Simulation summary

Q: What does DFT-r2SCAN give for the recoil ejection of AlCl from the surface of initially clean Al(111) with 4.8 Cl atoms added per nm² (kick along the outward normal to the group fragment of 1 Al and 1 Cl as a whole, which has 3 Al-Cl bonds to the surface and whose Al lies 2.08 Å below the highest atom, 0.83 nm² cell at 0 K) (remark: this method missed its lab check on differences between elements' cohesive energies)?
A: The frozen-atom removal energy (to take neutral fragment of 1 Al and 1 Cl far away with every atom frozen) is 5.77 eV.